Calculated properties

Ga5As4Sb in I-4m2
functional: r2SCAN+D3(BJ)
calculated band gap: 0.53 eV

Ag2ZnSiS4 in Pc, Sb substituting for S (site 2 of 4), 1 in 16
functional: HSE06
substitution energy: 2.50 eV

Cu2MoTi3(110) slab in P4/mmm, film thickness 6.7 Å
functional: LDA
E_vac − EF: 4.59 eV

Ba2IrO6(111) slab in Fm-3m, film thickness 14.0 Å
functional: LDA
density of states within about 0.2 eV of the Fermi energy: 0.652 states/eV per atom

La8Pd5Pt in I-4
functional: HSE06
density of states within about 0.4 eV of the Fermi energy: 0.791 states/eV per atom

ordered HfSe0.25S0.25Te1.5 in P3m1
functional: r2SCAN+D3(BJ)
bulk elastic modulus: 27 GPa

Cd5ZnS5Te in Cm, Cl substituting for S (site 3 of 5), 1 in 15
functional: HSE06
calculated largest gap near EF: 1.221 eV
calculated energy of the lowest unoccupied state relative to the highest occupied state: 0.000 eV

Hg3Mg4S6SnTe2 in I4mm
functional: r2SCAN
calculated band gap: 0.00 eV

tantalum phosphide in I41md, Sc_Ta, 1 out of 18
functional: r2SCAN+SOC
remark: doubtful
substitution energy: 0.04 eV

Al6TaV in P4/mmm, Ge_Al (next to 8 Al and 4 V), 4.17% Ge doping
functional: HSE06
density of states within about 0.4 eV of the Fermi energy: 0.134 states/eV per atom

ordered ZrS0.5Se1.5 in Pmn21, nanosheet, N = 4 layers
functional: LDA
calculated smallest direct gap: 0.274 eV

Al2Te3 in R-3
functional: r2SCAN
calculated band gap: 0.26 eV
expt.: Al2Te3 (phase not stated): band gap = 2.5 eV

GeSc2Te in R-3m
functional: PBEsol
density of states within about 0.4 eV of the Fermi energy: 0.246 states/eV per atom

HfLi2Na2O4 in C2/m, v_Li⁰, 27 atoms per supercell
functional: r2SCAN
total magnetization of the cell: 1 Bohr magnetons
largest local spin magnetic moment μ_spin: 0.224 Bohr magnetons

ordered Hg0.375Zn0.625Te in Cm, Cu_Zn (site 3 of 4), 1 out of 10
functional: r2SCAN
substitution energy: 1.13 eV

S6Sn2Ti, Sc_Ti in a sheet, 1 out of 4
functional: TM
calculated largest gap near EF: 0.681 eV
calculated energy of the lowest unoccupied state relative to the highest occupied state: 0.000 eV

C2O6RbTl in R-3, H_i⁰, 30 atoms per supercell
functional: DD-PBE0
calculated energy of the lowest unoccupied state relative to the highest occupied state: 2.403 eV
total magnetization of the cell: 1 Bohr magnetons
largest local spin magnetic moment μ_spin: 0.434 Bohr magnetons

F5H4K in I41/a, Se_F (3-fold site), 1 out of 20
functional: HSE06
calculated largest gap near EF: 3.637 eV
calculated energy of the lowest unoccupied state relative to the highest occupied state: 2.000 eV
total magnetization of the cell: 1 Bohr magnetons

chromium gallium carbide MAX phase, W_Cr, 1 out of 16
functional: TM
density of states within about 0.4 eV of the Fermi energy: 0.855 states/eV per atom

La6RhCo2 in P-31m, (11-20) surface, 7.0 Å film
functional: HSE06
calculated band gap: 0.00 eV

Hf2Mg3N6Ta(100) slab in C2/m, film thickness 19.9 Å
functional: PBEsol
γ_surf: 1.33 J m⁻²

HfRhSi, (100)-oriented slab, roughly 13 angstroms thick
functional: HISS
density of states within about 0.2 eV of the Fermi energy: 0.367 states/eV per atom

AuGa3Pd4Sr2 in P-4m2, Zn_Ga (5-fold site), 6.67% Zn doping
functional: r2SCAN
unit-cell edge length a: 4.361 angstrom
length of lattice vector c: 10.63 angstrom
doped-site bond distance d_avg, averaged over the 5 nearest neighbours: 2.562 angstrom
per-atom volume change ΔV/V0: -0.164 %

AlAs2Ga5P4(010) slab in Cm, film thickness 17.5 Å
functional: r2SCAN
E_vac − E_CBM: 4.18 eV